Simulation summary

With RPBE on rescaled r2SCAN geometries, we obtain for a free-standing 0.61 nm diameter [001] nanowire of PdSi in Pnma (12 atoms per repeat, as Pd6Si6, 300 K, current along the wire) (remark: not checked against measurements) a ballistic conductance of 1.62 G₀, a ballistic conductance per cross-sectional area of 0.424 ×10¹⁵ S/m², a ratio to the bulk's ballistic conductance per area of 0.959 and a ratio to the bulk's conductivity (at the same constant relaxation time) of 0.297. With PBEsol on rescaled r2SCAN geometries, we obtain for an isolated [100] nanowire with a diameter of 0.76 nm, made of Cu3Al in Pmmn (16 atoms per axial period (Al4Cu12), b longer than a, at 300 K, conduction along the wire axis) (remark: not checked against measurements) a ballistic conductance of 5.19 G₀, a ballistic conductance per cross-sectional area of 0.878 ×10¹⁵ S/m², a ratio to the bulk's ballistic conductance per area of 0.832 and a ratio to the bulk's conductivity (at the same constant relaxation time) of 0.775.